formula  symmetry  case  functional  remark  result
Ti3Ni5  Amm2  -  DFT-PBEsol  -  density of states within about 0.4 eV of the Fermi level 0.912 states/eV per atom; energy of mixing from Ti and Ni in the P63/mmc structure -398.9 meV/atom
IrRhIn2  #123  Ag(Rh) defect, substitution level 1/8  HISS  -  density of states within about 0.4 eV of the Fermi level 0.304 states/eV per atom
TiNb2TaC4  #123  -  hybrid DFT (HSE06)  -  density of states within about 0.4 eV of the Fermi level 0.301 states/eV per atom
CaNb6Sn6  #191  -  SCAN+rVV10  -  density of states within about 0.4 eV of the Fermi level 0.476 states/eV per atom
Ta4V3Rh  P4/mmm  Fe substituting for V (site 3 of 3), 1 in 12  r²SCAN+rVV10  -  density of states within about 0.4 eV of the Fermi level 0.958 states/eV per atom
BaMoF6  R-3  Cr substituting for Mo, 1 in 4  DFT-PBEsol  -  density of states within about 0.4 eV of the Fermi level 0.512 states/eV per atom; spin polarisation near the Fermi level 99.93 %; net spin moment of the cell 8 μB; largest spin moment on one atom 2.196 μB
InAu2Bi  #59  Cd(In) defect, substitution level 1/8  hybrid DFT (HSE06)  -  density of states within about 0.4 eV of the Fermi level 0.328 states/eV per atom
MgZr2N  #160  O(i)^0 defect, 28-atom simulation cell  hybrid DFT (HSE06)  -  density of states within about 0.4 eV of the Fermi level 0.425 states/eV per atom
ZrPt6Zn5  #12  -  BEEF-vdW  -  density of states within about 0.4 eV of the Fermi level 0.263 states/eV per atom
TiW2NbSe8  #187  -  DFT (r2SCAN)  -  density of states within about 0.4 eV of the Fermi level 0.324 states/eV per atom
Ni2Ag2Cu2Al9  #156  -  DFT-PBEsol  -  density of states within about 0.4 eV of the Fermi level 0.238 states/eV per atom
Ti2Rh5Si  #55  -  LAK  -  density of states within about 0.4 eV of the Fermi level 0.374 states/eV per atom
SrLa5In6  #71  In(i)^0 defect, 24-atom simulation cell  hybrid DFT (HSE06)  -  density of states within about 0.4 eV of the Fermi level 0.549 states/eV per atom
Ca2LaAlN  #123  La(Al)^0 defect, 30-atom simulation cell  DFT (r2SCAN)  -  density of states within about 0.4 eV of the Fermi level 0.592 states/eV per atom
Si2Te3  -  neutral Si-on-Te antisite in a sheet, 30-atom cell  DFT (LDA)  -  density of states within about 0.4 eV of the Fermi level 0.321 states/eV per atom
TiMoAuAl  #47  -  DFT (r2SCAN)  -  density of states within about 0.4 eV of the Fermi level 0.599 states/eV per atom
La2Pt4Al3Si  C222  Ga substituting for Pt (site 3 of 3), 1 in 12  DFT-PBEsol  -  density of states within about 0.4 eV of the Fermi level 0.570 states/eV per atom
U3Pt3Sn4  #220  Cd(Sn) defect, substitution level 1/16  DFT (LDA)  not the ground state  density of states within about 0.4 eV of the Fermi level 2.212 states/eV per atom; spin polarisation near the Fermi level 48.96 %; net spin moment of the cell 13.44 μB; largest spin moment on one atom 1.298 μB
rock-salt ScS  -  F(S) defect, substitution level 1/16  DFT (r2SCAN)  -  density of states within about 0.4 eV of the Fermi level 0.535 states/eV per atom
Ba6Ga5O  #167  V(Ba)^0 defect, 24-atom simulation cell  rev-vdW-DF2  doubtful: the average over energy may be far from the value at the Fermi level itself, and can even change the other way  density of states within about 0.4 eV of the Fermi level 0.477 states/eV per atom
Hf2Zn3Ga  #69  -  DFT (r2SCAN)  -  density of states within about 0.4 eV of the Fermi level 0.401 states/eV per atom
Ti2NbFe  #65  -  DFT (r2SCAN)  -  density of states within about 0.4 eV of the Fermi level 0.785 states/eV per atom; shear modulus (Hill average) 59.32 GPa; Young's modulus (Hill average) 158.9 GPa; Poisson's ratio (Hill average) 0.339; longitudinal speed of sound in a polycrystal 6.036 km/s; transverse speed of sound in a polycrystal 2.976 km/s
Ta4CuTe4Se4  #216  V(Se)^0 defect, 52-atom simulation cell  DFT (r2SCAN)  -  density of states within about 0.4 eV of the Fermi level 0.625 states/eV per atom
IrIn6Se2S  P1  -  mBEEF  -  density of states within about 0.4 eV of the Fermi level 0.209 states/eV per atom
CaCu4P2  #166  Pb(Cu) defect (6-fold site), substitution level 1/16  hybrid DFT (HSE06)  -  density of states within about 0.4 eV of the Fermi level 0.120 states/eV per atom
ZrTaIr2  #123  -  vdW-DF2  -  density of states within about 0.4 eV of the Fermi level 0.760 states/eV per atom
Ga3B5N4As4  #8  As(Ga)^0 defect (next to 1 N), 32-atom simulation cell  rMS-RPBEl  doubtful  density of states within about 0.4 eV of the Fermi level 0.089 states/eV per atom
ordered Hf0.5Ti1.5C  #194  N(i)^0 defect, 48-atom simulation cell  r²SCAN+SOC  -  density of states within about 0.4 eV of the Fermi level 0.537 states/eV per atom
Au2Cu2Sn3Bi  #156  C(i)^0 defect, 32-atom simulation cell  HISS  -  density of states within about 0.4 eV of the Fermi level 0.321 states/eV per atom
BaAg2BiP  #129  Au(Ag) defect (4-fold site), substitution level 1/16  DFT (r2SCAN)  -  density of states within about 0.4 eV of the Fermi level 0.238 states/eV per atom
Ba3InSb2O9  #164  V(O)^0 defect (next to 1 In and 1 Sb), 45-atom simulation cell  DFT (r2SCAN)  -  density of states within about 0.4 eV of the Fermi level 0.063 states/eV per atom
CrB4  #58  -  DFT (LDA)  -  density of states within about 0.4 eV of the Fermi level 0.125 states/eV per atom